Simulation summary

| Formula | Symmetry | Method | Remark | Result |
|---|---|---|---|---|
| Ti5WZn4 | P4/mmm | DFT-r2SCAN | - | 11 component of the elastic stiffness tensor in Voigt notation 171 GPa; 12 component of the elastic stiffness tensor in Voigt notation 114 GPa; 13 component of the elastic stiffness tensor in Voigt notation 103 GPa; 33 component of the elastic stiffness tensor in Voigt notation 165 GPa; 44 component of the elastic stiffness tensor in Voigt notation 90.0 GPa; 66 component of the elastic stiffness tensor in Voigt notation 100 GPa |
| C14H12N2O6Zn | C2/c, No. 15 | r2SCAN+rVV10 | - | 46 component of the elastic stiffness tensor in Voigt notation -7.6 GPa |
| Pd9ScZn2 | P4/mmm, No. 123 | DFT-r2SCAN | - | 11 component of the elastic stiffness tensor in Voigt notation 192 GPa; 12 component of the elastic stiffness tensor in Voigt notation 152 GPa; 13 component of the elastic stiffness tensor in Voigt notation 151 GPa; 33 component of the elastic stiffness tensor in Voigt notation 193 GPa; 44 component of the elastic stiffness tensor in Voigt notation 72.5 GPa; 66 component of the elastic stiffness tensor in Voigt notation 71.0 GPa |
| CaO3Sn | C2/c, No. 15 | DFT-r2SCAN | - | 11 component of the elastic stiffness tensor in Voigt notation 271 GPa; 12 component of the elastic stiffness tensor in Voigt notation 92.1 GPa; 13 component of the elastic stiffness tensor in Voigt notation 145 GPa; 22 component of the elastic stiffness tensor in Voigt notation 285 GPa; 23 component of the elastic stiffness tensor in Voigt notation 108 GPa; 33 component of the elastic stiffness tensor in Voigt notation 263 GPa |
| Ca6IrSr | C2/c, No. 15 | DFT-r2SCAN | - | 44 component of the elastic stiffness tensor in Voigt notation 9.7 GPa; 55 component of the elastic stiffness tensor in Voigt notation 8.7 GPa; 66 component of the elastic stiffness tensor in Voigt notation 8.2 GPa; 15 component of the elastic stiffness tensor in Voigt notation -3.0 GPa; 25 component of the elastic stiffness tensor in Voigt notation 0.7 GPa; 35 component of the elastic stiffness tensor in Voigt notation 3.4 GPa |
| MnAu3Zn4 | I4/mmm | DFT-r2SCAN | elastically unstable | 11 component of the elastic stiffness tensor in Voigt notation 187 GPa; 12 component of the elastic stiffness tensor in Voigt notation 57.4 GPa; 13 component of the elastic stiffness tensor in Voigt notation 107 GPa; 33 component of the elastic stiffness tensor in Voigt notation 151 GPa; 44 component of the elastic stiffness tensor in Voigt notation 54.2 GPa; 66 component of the elastic stiffness tensor in Voigt notation -1.7 GPa |
| Bi2Hf6Zn | P-62m, No. 189 | DFT-r2SCAN | - | 11 component of the elastic stiffness tensor in Voigt notation 202 GPa; 12 component of the elastic stiffness tensor in Voigt notation 87.5 GPa; 13 component of the elastic stiffness tensor in Voigt notation 77.5 GPa; 33 component of the elastic stiffness tensor in Voigt notation 159 GPa; 44 component of the elastic stiffness tensor in Voigt notation 71.6 GPa |
| Se5Sn | C2/m, No. 12 | r2SCAN+rVV10 | - | 46 component of the elastic stiffness tensor in Voigt notation -0.6 GPa |